Simulation summary

LaZnPO(101) surface [P4/nmm, No. 129] (10.9-Å-thick slab) was studied in PBEsol, where its ionization energy equals 2.87 eV.
Hf3TiIn2Al2 [I4mm] was studied in r²SCAN+rVV10+SOC, where its V/N equals 19.1 A^3/atom.